Computed values

compound & symmetry & system & theory & remark & result \\
\hline
bare monoclinic-phase HfO$_{2}$ ($\bar{1}$11) substrate & - & C atom (in C4H10Ga; bonded to 2 H, C and Ga; one of 2 alike) of the adsorbed product of the step GaEt3 → GaEt2* + Et*, adsorbed at a surface density of 0.76 × 10¹⁴ per cm² & r2SCAN ΔSCF on r2SCAN+rVV10 geometries & not checked against measurements; the product may have lower forms & C 1s binding energy shift referenced to C bonded to 2 H, C and Ga in gaseous triethylgallium -0.46 eV; initial-state contribution to the C 1s core-level shift relative to C bonded to 2 H, C and Ga in gas-phase GaEt3 0.59 eV; final-state (screening) part of the C 1s shift (relative to C bonded to 2 H, C and Ga in gaseous GaEt3) -1.05 eV \\
amorphous oxide of Ga and Zn in the atomic ratio 1:2 & - & O atom (bonded to 1 Ga and 2 Zn; 2.88 Å from the defect) at interstitial H (charge -1; as H on metal; nearest metals Zn at 1.6 Å, Zn at 1.7 Å, Ga at 2.5 Å, Zn at 2.9 Å and Zn at 2.9 Å) & r2SCAN & not checked against measurements; a learned potential made the glass; usually not the lowest form at this charge; includes a lasting rearrangement of the glass; without the cell's charged background, about 0.2 eV higher per unit of positive charge; with the core hole its sign may differ & O 1s binding energy shift in the initial-state approximation, relative to the O mean in the pristine film -0.49 eV; O 1s BE shift (initial state only, same atom, defective minus pristine) 0.01 eV \\
alpha-Al$_{2}$O$_{3}$ & R$\bar{3}$c & complex of the O vacancy and La on the Al site (V$_{O}$–La$_{Al}$), N↑ − N↓ equivalent to 1 μB at q = -1 and 0 μB at q = -2 & r2SCAN & the spin is unsure; a lower electronic state was found; one charge would lose its carrier to a band; such values missed their lab check & spectral width of the emission at T = 0 K (h⁺ capture, initial q = -2) 0.66 eV \\
an extra Co atom in amorphous ZrO2 & - & charge +2, mean over cells & r2SCAN & not checked against measurements; a learned potential made the glass; a lower path may be missing & diffusion barrier for 10 Å of travel starting at the global-minimum site 2.91 eV \\
dissociative electron attachment to gas-phase As(CF$_{3}$)$_{2}$ producing As(CF$_{3}$)⁻ and CF$_{3}$ & - & - & CCSD(T)//ωB97X-D3(BJ) & not checked against measurements & reaction threshold energy from thermochemistry at 0 K 0.68 eV \\
amorphous Hf2Si2O5N2 & - & reaction Si-N + H2 → Si-H + H-N of one molecule with one Si-N bond, at one 1.78 Å bond picked for a low product, with the attacked Si bonded to 3 O and 1 N, and the leaving N to 3 Si at angles of 116° and 120° to the bond, at the transition state & r2SCAN+rVV10 & a learned potential made the glass & QTAIM charge of the attacked Si center 3.16 e; Bader charge on the leaving N atom -2.14 e; Bader charge of the molecule-derived attacking H -0.48 e; Bader charge on the transferred H atom 0.35 e \\
PtAl$_{2}$ intermetallic & Fm$\bar{3}$m & Ca on the Al site (Ca$_{Al}$) & optB86b-vdW on r2SCAN geometries & not checked against measurements & solution energy of Ca relative to bulk Ca and bulk Al 0.98 eV \\
heavily B-doped Si$_{3}$Ge (P-4m2) with 0.521% substitution on the Si sublattice (1.9×10²⁰ cm⁻³) & - & ordered alloy, neutral dopants in periodic images, 4 Si neighbours, cell of undoped host at r2SCAN, -42m, no SOC & TASK on r2SCAN geometries & the same calculation in HSE06 missed its lab check; another form is close in energy, and other methods may prefer it & computed bandgap shift of the undoped host with the same number of holes and a uniform compensating background 0.004 eV; conductivity effective mass of the undoped host with an equal hole concentration in jellium 0.287 m0; unscreened plasma frequency ħω_p (undoped host, same hole density, compensating jellium) 0.952 eV \\
(101) surface of α-cristobalite SiO$_{2}$ with 4.9 Q³ silanols/nm² & - & band of the bend of OH bonded to Si (mixed with the Si-O stretch of OH bonded to Si; motion of the slab's own bonds; 3 modes per cell) at the reacting site after the step O-SiMe3* + AlMe3 → O-AlMe2* + SiMe4 (earlier: SiMe3(NMe2) binds at O-H and loses NMe2 as HNMe2), 1.6 nm² per periodic cell & PBEsol & such values missed their lab check in r2SCAN+rVV10; the product may have lower forms & intensity-weighted average harmonic wavenumber 879 1/cm \\
otherwise clean InN(10-10) & - & reaction AlCl3(g) + NH2* → NH(AlCl2)* + HCl(g) (exchange with a surface group; the two bonds swap partners) at a surface In atom, a neighbouring N bears H, 1.61 nm² cell & RPBE//r2SCAN+rVV10 & not checked against measurements; other bonds change too; the surface rearranged as it relaxed & reaction energy with both reactants and products at infinite separation -0.65 eV; reaction energy from separated reactants to adsorbed products, before desorption -1.02 eV; desorption energy of the gas-phase product 0.37 eV \\
product complex of the gas-phase ligand exchange Ni(tmeda)Cl2 + Al(C2H5)3 → Ni(tmeda)(C2H5)Cl + Al(C2H5)2Cl & - & triplet; tmeda: tetramethylethylenediamine & ωB97X-D3(BJ) & - & S$_{rel}$ (298 K, 1 bar, separated reactants as zero) -197.7 J/(mol K); d(Cl–Al) of the additional bond between the reactants 2.25 Å; Mayer bond order (MBO) of the additional Cl–Al bond linking the reactants 0.70; Hirshfeld partial charge summed over the first reactant's atoms 0.29 e; sum of atomic spin populations over the first reactant 1.76 \\
H$_{3}$O⁺-assisted hydrolysis of MoO$_{2}$(OH)–OMoO$_{2}$OH (a cluster mimicking MoO$_{3}$) at the Mo–O bond in water & - & 1 M etchant, +3 explicit H2O, hydrolytic cleavage & PBE0-D3(BJ)/SMD//B3LYP-D4 & this method missed its lab check; includes the metal's uptake of water; the metal may hold too few waters; forms with a further bridge, which can be much lower, were left out & ΔG$_{RC}$ relative to isolated reactants (T = 25 °C) 27.4 kJ/mol; G(TS) − ΣG(isolated reactants) for Mo–O bond cleavage at 25 °C 66.7 kJ/mol; Gibbs free energy of the product complex relative to the separated reactants at 25 °C 63.2 kJ/mol \\
cubic GaAs & - & complex of C on the As site and antisite As on the Ga sublattice (C$_{As}$–As$_{Ga}$), lowest-energy structure taken separately for each charge & HSE06 & - & change in defect formation energy at -1.5% volumetric strain under hydrostatic deformation, charge state +1, Fermi level at the VBM -174 meV; change in defect formation energy at +1.5% volumetric strain under hydrostatic deformation, charge state +1, Fermi level at the VBM 166 meV; strain-induced change in formation energy of the defect in charge state +1 with the Fermi level at the valence band maximum, most favourable orientation, (001) biaxial strain of -2% -192 meV; strain-induced change in formation energy of the defect in charge state +1 with the Fermi level at the valence band maximum, most favourable orientation, (001) biaxial strain of +2% 387 meV; strain-induced shift in formation energy for the lowest-energy defect orientation, uniaxial stress along [110], -1% strain, q = +1, E$_{F}$ = E$_{VBM}$ -9 meV; strain-induced shift in formation energy for the lowest-energy defect orientation, uniaxial stress along [110], +1% strain, q = +1, E$_{F}$ = E$_{VBM}$ 94 meV \\
gaseous PtMe3(NH2)⁻ & - & doublet, anion of: amidotrimethylplatinum & ωB97X-D3(BJ) & - & Hirshfeld spin pop. per CH3 ligand (max) 0.06; Hirshfeld N$_{α}$ − N$_{β}$ for the amido ligand 0.32 \\
an As vacancy near the interface of Al2O3 on Ga-terminated GaAs(001) & - & 7.6 Å into the GaAs from interface 1, the upper cation-terminated (001) face of GaAs against Al2O3, at a site bonded to 4 Ga & HISS & one site in one model; the same calculation in HSE06 missed its lab check & disproportionation energy U_eff for 2 D^q → D^(q+1) + D^(q−1), q = +2 -0.25 eV; disproportionation energy U_eff for 2 D^q → D^(q+1) + D^(q−1), q = +1 1.04 eV; disproportionation energy U_eff for 2 D^q → D^(q+1) + D^(q−1), q = 0 -0.06 eV \\
BiSbTe3 & P2/m & interstitial Li, an ordered alloy, with the pure elements as reservoirs & HSE06 & an unsure finite-size correction; a lower state may be missing; not checked against measurements & defect formation energy at mid-gap -1.26 eV; ground-state defect charge for E$_{F}$ − E$_{V}$ = E$_{g}$/2 1 e; formation energy (charge +1, Fermi level at VBM) -1.58 eV \\
Ge–N bond cleavage in GeF$_{3}$-NH$_{2}$ (a cluster model of an oxidized germanium nitride surface) by HF in aqueous solution & - & 1 M etchant, 3 more waters treated explicitly, associative channel & ωB97M-V/SMD//B3LYP-D4 & this method missed its lab check; no saddle was found, so a constrained structure stands in for it & electronic energy of TS1 (Ge–F bond formation and 2 H transfers) relative to the separated reactants -19.4 kJ/mol \\
Co(0001) (clean) & - & band of the C-N stretch of NH bonded to C and two Co (one mode per cell) at the reacting site after the step aniline → NHPh* + H* (aniline dissociates at a bond to H), 0.8 nm² per periodic cell & r2SCAN+rVV10 & such values missed their lab check in r2SCAN+rVV10; the product may have lower forms & vibrational frequency in the harmonic approximation 1217 1/cm; harmonic band position after H → D exchange 1142 1/cm \\
AlI3 adsorbed on Al/Sc-terminated Al3Sc(111) precovered with 3.0 (Cp) per nm² & - & 2.03 nm² cell & RPBE//rev-vdW-DF2 & the same calculation in rev-vdW-DF2 missed its lab check on clean surfaces; an adsorbed state may be short-lived; may include a further rebuilding of the surface; the clean surface's cell may differ in width; it binds differently on the clean surface & adsorption energy relative to that on the clean surface (positive = destabilized) 1.37 eV \\
amorphous indium gallium zinc oxide with an atomic ratio of In:Ga:Zn = 3:2:1 & - & In atom (bonded to 5 O; 3.99 Å from the defect) at an O vacancy (charge 0; the missing O was bonded to 3 In and 1 Ga; nearest metals In at 1.9 Å, In at 2.1 Å, In at 2.4 Å, Ga at 2.4 Å and Ga at 3.7 Å) & LAK on r2SCAN geometries & such values missed their lab check, which had only other elements; a learned potential made the glass; it may ionize in a larger cell & QCC C_Q for In-115 70 MHz \\
amorphous In-Ga oxide (In:Ga = 1:2) & - & O atom (neighbours Ga at 1.89 Å (which has 5 O), Ga at 1.91 Å (5 O), In at 2.11 Å (5 O)), defect-free, quenched sample 5, 1 eV broadening, energy scale calibrated to ZnO's measured peak & LAK with a full core hole on r2SCAN geometries & not checked against measurements; a learned potential made the glass & oxygen K-edge photoabsorption cross section at peak 1 of 2 0.93 Mb; O K-edge XAS peak cross-section (peak 2 of 2) 0.80 Mb \\
a single Zn adatom at an A step (with a square microfacet) of Al(111) & - & - & transition-state theory on PBEsol with r2SCAN+rVV10's prefactor & the same calculation in r2SCAN+rVV10 missed its lab check on barriers; the prefactor is assumed, and may be tenfold off; only a scale, as the barrier is under 3 kT & rate constant k(25 °C) per path for descent of the step by the exchange mechanism 1.1e+12 s⁻¹; rate constant k(100 °C) per path for descent of the step by the exchange mechanism 1.2e+12 s⁻¹; rate constant k(250 °C) per path for descent of the step by the exchange mechanism 1.3e+12 s⁻¹; rate constant k(400 °C) per path for descent of the step by the exchange mechanism 1.3e+12 s⁻¹ \\
decomposition of adsorbed SiHBr to adsorbed SiBr and adsorbed H on silicon-terminated HfSi(210) (indexed with b < c < a) & - & - & r2SCAN+rVV10//rev-vdW-DF2 & the same calculation in rev-vdW-DF2 missed its lab check & energy barrier for the surface reaction from the adsorbed initial state 0.52 eV \\
amorphous phase of La$_{2}$O$_{3}$ & - & reaction La-O + NH3 → La-NH2 + H-O of one molecule with one La-O bond, one typical reaction site, bond length 2.36 Å, first shell of the attacked La: 6 O, of the leaving O: 4 La at 100°, 120° and 133° to the bond & r2SCAN+rVV10 & this method missed its lab check on reaction energies; a learned potential made the glass; other bonds change too; the search is unsure in glasses with a metal; the attacked bond doesn't fully break & ΔG$_{rxn}$ (25 °C, each gas at 1 bar) 0.85 eV; ΔG$_{rxn}$ (400 °C, each gas at 1 bar) 1.47 eV; ΔG$_{rxn}$ (900 °C, each gas at 1 bar) 2.25 eV \\
amorphous In-Ga-Zn oxide (In:Ga:Zn = 5:1:3) & - & O atom (bonded to 2 In and 2 Zn; 3.03 Å from the defect) at an O vacancy holding one H (charge +1; as H on metal; the missing O was bonded to 2 In and 2 Zn; nearest metals Zn at 1.9 Å, Zn at 2.0 Å, In at 2.2 Å, In at 2.4 Å and Ga at 3.3 Å) & r2SCAN & such values missed their lab check; a learned potential made the glass & ¹⁷O QCC (C_Q) 2.52 MHz; quadrupole asymmetry parameter η 0.29 \\
amorphous indium gallium zinc oxide with an atomic ratio of In:Ga:Zn = 4:1:1 & - & O atom (bonded to 3 In and 1 Zn; 3.40 Å from the defect) at an O vacancy with one H 3.5 Å away (charge -1; as H on metal; the missing O was bonded to 2 In and 1 Ga; the metals nearest to the vacant site are In at 1.7 Å, In at 1.8 Å, In at 2.1 Å, In at 3.0 Å and In at 3.6 Å) & LAK on r2SCAN geometries & such values missed their lab check; a learned potential made the glass; it may ionize in a larger cell; metals trap two of the electrons, and in HSE06 such forms are almost never as stable as charge +1 & ¹⁷O QCC (C_Q) 1.10 MHz \\
bare C54-TiSi2(001) & - & Se atom (in HSe; bonded to H, and to Si and Ti of the surface) of reacted H2Se (split into HSe (on Si and Ti) and H (on Si and Ti)), coverage 0.64 per nm² & RPBE ΔSCF on r2SCAN+rVV10 geometries & its lab check passed, but had no case like this; the thin slab distorts; the surface is metastable, as it has a lower form; its calibration, in a metal, may not carry over; other products may be lower & binding energy of the Se 3d5/2 photoemission line (zero at the Fermi level, calibrated using one measured line) 54.68 eV \\
Rh(111) (clean surface) & - & surface Rh atom (bonded to 9 Rh, and to Cl and Si of the adsorbate; 0.1 Å above the adsorbate-free surface's top heavy atom) beside the adsorbed product of the step SiCl4 → SiCl3* + Cl*, adsorbed at a surface density of 1.01 × 10¹⁴ per cm² & r2SCAN on r2SCAN+rVV10 geometries & the product may have lower forms & Bader effective charge of rhodium in the ground state 0.06 e; Bader charge on core-ionised Rh, counting the hole's positive charge -0.06 e \\
2H-WSe$_{2}$ & P6$_{3}$/mmc & complex of Re on the W site and N on the Se site (Re$_{W}$–N$_{Se}$), 2H polytype, at the measured lattice, charge 0, atom: Re with 1 N at 2.03 Å and 5 Se at 2.51 to 2.53 Å, part of the defect & r2SCAN & - & ground-state partial charge on rhenium from Bader analysis 0.83 e \\
aniline on the clean Re(0001) surface & - & coverage 0.95 × 10¹⁴ cm⁻², molecular state & rev-vdW-DF2 & - & shortest adsorbate–surface C–Re distance 2.22 Å \\
subsurface interstitial N under the Mo/Si-terminated tetragonal MoSi2(110) surface & - & the most weakly bound atom of an adsorbed layer of 5.6 N atoms/nm² (3 per cell), with the others left on the surface, most stable site 2.15 to 4.3 Å deep & rev-vdW-DF2 & - & N vibrational frequency (lowest of three modes, frozen lattice) 448 1/cm; N local vibrational mode (LVM) frequency, middle of three, host frozen 572 1/cm; frequency ν of the stiffest of the three localized N modes with the host held fixed 720 1/cm \\
amorphous In-Ga-Zn oxide (In:Ga:Zn = 2:3:1) & - & O atom (neighbours Ga at 2.04 Å (which has 5 O), In at 2.13 Å (5 O), Ga at 2.17 Å (5 O), In at 2.18 Å (5 O)), defect-free, quenched sample 6, rearranged to a lower form, 1 eV broadening, energy scale calibrated to ZnO's measured peak & r2SCAN with a full core hole & not checked against measurements; a learned potential made the glass & oxygen K-edge photoabsorption cross section at peak 1 of 3 1.17 Mb; O K-edge XAS peak cross-section (peak 2 of 3) 0.71 Mb; peak absorption cross section σ$_{peak}$ at the oxygen K edge (3rd peak out of 3) 0.41 Mb \\